When a Sn(In) center in Sc10In3Te3 [P-62m, hexagonal] (sublattice concentration 1/6) is calculated with PET-MAD-S 1.6 (machine-learned potential), the substitutional energy is -0.59 eV.
We ran GAM on a Pt(Ge) center (site 2 of 2) in germanium disulphide (GeS2) [Fdd2, orthorhombic] (sublattice concentration 1/12) (remark: doubtful: it includes the strain energy of another functional's geometry) and found that its substitutional energy is 2.38 eV.
We ran HSE06 on a Gd(Y) center in scheelite-type yttrium vanadate (sublattice concentration 1/4) and found that its substitutional energy is 0.32 eV.
When an Al(Ga) center in LaY2Ga6 [P-31m, trigonal] (sublattice concentration 1/18) is calculated with LDA (remark: doubtful: it includes the strain energy of another functional's geometry), the substitutional energy is 0.35 eV.
When a Co(Ge) center in yttrium oxyorthogermanate (Y2GeO5) [C2/c, monoclinic] (sublattice concentration 1/4) is calculated with LDA (remark: doubtful: it includes the strain energy of another functional's geometry), the substitutional energy is 3.83 eV.
When Bi substituting for Ir in CuAu-type NbIr (1 in 16) is calculated with HSE06 (remark: doubtful: it includes the strain energy of another functional's geometry), the substitutional energy is 1.50 eV.
When a Ga(V) center in MgVO3 [Cmcm, orthorhombic] (sublattice concentration 1/6) is calculated with r²SCAN, the substitutional energy is 3.13 eV.
We ran HSE06 on an In(Ge) center in GeSi12C [R3m, rhombohedral] (sublattice concentration 1/4) (remark: doubtful: it includes the strain energy of another functional's geometry) and found that its substitutional energy is 1.67 eV.
We ran LDA on a P(N) center (site 2 of 3) in Ba2VN3 [Cmce, orthorhombic] (sublattice concentration 1/12) (remark: doubtful: it includes the strain energy of another functional's geometry) and found that its substitutional energy is 1.24 eV.
We ran AM05 on a Ga(Si) center (site 6 of 9) in elemental silicon (Si) [P21/m, monoclinic] (sublattice concentration 1/36) (remark: doubtful: it includes the strain energy of another functional's geometry) and found that its substitutional energy is 0.75 eV.
When a Fe(Ni) center in Sr2NiCuSb2 [P-6m2, hexagonal] (sublattice concentration 1/4) is calculated with r²SCAN (remark: doubtful), the substitutional energy is 0.77 eV.
When a Se(Sb) center (site 1 of 3) in Ga4AlSb5 [I-4m2, tetragonal] (sublattice concentration 1/15) is calculated with r²SCAN, the substitutional energy is 0.08 eV.
We ran r²SCAN on a Ga(Zn) center (site 2 of 4) in BeZn7Te8 [Amm2, orthorhombic] (sublattice concentration 1/14) and found that its substitutional energy is 1.23 eV.
When a Sb(Se) center (site 2 of 2) in Mg2SeTe [Cm, monoclinic] (sublattice concentration 1/12) is calculated with LDA (remark: doubtful: it includes the strain energy of another functional's geometry), the substitutional energy is 3.26 eV.
We ran r²SCAN on Ga substituting for Al in Ti2AlN [P63/mmc] (1 in 8) and found that its substitutional energy is -0.10 eV.
We ran rMS-RPBEl on a Lu(Y) center in Y3Pt2Au3 [P31m, trigonal] (sublattice concentration 1/9) (remark: doubtful: it includes the strain energy of another functional's geometry) and found that its substitutional energy is 0.06 eV.
We ran HSE06 on a Rh(Sb) center (site 1 of 2) in hexagonal GST147 [P-3m1, trigonal] (sublattice concentration 1/12) (remark: doubtful: it includes the strain energy of another functional's geometry) and found that its substitutional energy is -0.73 eV.
We ran LDA on As substituting for O (1-fold site) in tetragonal PbTiO3 [P4mm] (1 in 18) (remark: doubtful: it includes the strain energy of another functional's geometry) and found that its substitutional energy is 6.41 eV.
We ran r²SCAN+rVV10 on a Zn(Ga) center (site 6 of 7) in Ga7P6As [R3m, rhombohedral] (sublattice concentration 1/21) and found that its substitutional energy is 0.90 eV.
We ran r²SCAN on a Sn(Si) center (6-fold site) in ZrNi6Si4 [P-6m2, hexagonal] (sublattice concentration 1/12) and found that its substitutional energy is 1.80 eV.
We ran PBEsol on an As(P) center in CaAuP [P63/mmc, hexagonal] (sublattice concentration 1/8) and found that its substitutional energy is 0.14 eV.
When Cd substituting for Mg in Mg2HfPd9 [P4/mmm] (1 in 4) is calculated with PBEsol, the substitutional energy is 0.84 eV.
We ran PBEsol on Si substituting for Ir in BaIr2 [P4332] (1 in 16) and found that its substitutional energy is -1.19 eV.
When a Br(S) center (site 2 of 3) in enargite (Cu3AsS4) (sublattice concentration 1/16) is calculated with PBEsol, the substitutional energy is 0.13 eV.